Calculated properties

At the RPBE-D3//r2SCAN+rVV10 level, Mo(NMe2)4 adsorbed on Si(100)-(2×1), with one Cl on each dimer atom (non-dissociative adsorption, θ = 0.85 nm⁻²) (remark: not checked against measurements; the gap nearly closes, so it's sensitive to the cell and method) shows an adsorption energy E_ads (negative = exothermic) of -1.01 eV.
At the r2SCAN+rVV10 level, the C11b WSi2(110) / one sheet of graphene / C11b WSi2(110) junction (listed from the bottom up, matched at 4:13:4 surface cells, strained by up to 1.2%, each crystal's close-packed rows turned from the last one's by 16° then 16°, taking the sheet's zigzag rows) (remark: an idealized interface; a lower structure may exist) shows an interlayer spacing (between the graphene and the upper WSi2) of 3.39 Å, a shortest C-Si distance (between the graphene and the upper WSi2) of 3.35 Å and a shortest C-W distance (between the graphene and the upper WSi2) of 3.43 Å.